compound, symmetry, functional, remark, energy of mixing from Sr6Sn2O and Mg6Sn2O in the P-3m1 structure [meV/atom]
Sn2MgSr5O, Cm, MS-PBEl, doubtful: it includes the strain energy of another functional's geometry, -15.88